Calculations on a slab model of the tetragonal HfO2 (101) surface (P42/nmc, free-standing, 5 cation layers) (indexing cell: 3.6 × 3.6 × 5.2 Å, surface substitution: 3 O by 2 N, substitutions per face: 1 per 45 Å² cell) with PBEsol on r2SCAN+rVV10 geometries (remark: not checked against measurements) yield a ΔE_bulk of the parent phase relative to the m-phase (P21/c) of 134.8 meV per cation.

With r²SCAN, we obtain for β-Ga2O3 (C2/m) with 4.17% Nb occupancy of the Ga sublattice (N_Nb = 1.6×10²¹ cm⁻³) (periodic supercell, dopant charge state q = 0, site next to 6 O, undoped r2SCAN cell parameters, site point group m, SOC not included) (remark: not checked against measurements; dopant states pin the Fermi level, so the carrier count is an estimate) a penetration of the Fermi level into the conduction band of 0.775 eV.